Calculated properties

compound	symmetry	system	theory	remark	result
HfZrO4	Pc	F on O's site next to Sc on Hf's site, polar orthorhombic phase, Hf and Zr in alternate (001) planes, charge +1, spin 1/2, on the O site with 2 Hf and 1 Zr at a mean 2.11 Å, about C1 symmetry, nucleus: F with 1 Sc at 2.15 Å, 1 Hf at 2.26 Å and 1 Zr at 2.27 Å, part of the defect, 2.95 Å from the atom with the most spin	r²SCAN on HSE06 geometries	a lower, rearranged state exists; in a test radical the isotropic part was over 25% off the all-electron value	isotropic ¹⁹F hyperfine coupling constant -2.61 MHz; ¹⁹F axial hyperfine parameter (A∥ − a_iso)/2 1.45 MHz
monoclinic gallium oxide	-	(F_{O}–Mg_{Ga}) defect complex, charge +1, spin 1/2, on the O site with 3 Ga at a mean 1.91 Å and the Ga site with 6 O at a mean 2.00 Å, about C1 symmetry, nucleus: F with 1 Ga at 1.90 Å and 1 Mg at 2.11 Å, part of the defect, 3.1 Å from the atom with the most spin	DD-PBE0 on HSE06 geometries	-	isotropic ¹⁹F hyperfine coupling constant -3.21 MHz; ¹⁹F axial hyperfine parameter (A∥ − a_iso)/2 1.60 MHz; atomic spin population (Voronoi partitioning) -0.001 electrons
α-Al2O3	R-3c	Ca on Al's site next to F on O's site, charge +1, spin 1/2, about C1 symmetry, nucleus: F with 2 Al at 1.83 to 1.99 Å and 1 Ca at 2.10 Å, part of the defect, 5.73 Å from the atom with the most spin	r²SCAN on HSE06 geometries	in a test radical the isotropic part was over 25% off the all-electron value	isotropic ¹⁹F hyperfine coupling constant -1.03 MHz; ¹⁹F axial hyperfine parameter (A∥ − a_iso)/2 0.81 MHz
alpha-quartz GeO2	P3121	F on O's site next to F on O's site, charge -1, spin 1/2, about C1 symmetry, nucleus: F with 1 Ge at 1.83 Å, part of the defect, 1.83 Å from the atom with the most spin	DD-PBE0 on HSE06 geometries	this charge is never the stable one	isotropic ¹⁹F hyperfine coupling constant -54.7 MHz; ¹⁹F axial hyperfine parameter (A∥ − a_iso)/2 24.2 MHz; atomic spin population (Voronoi partitioning) 0.011 electrons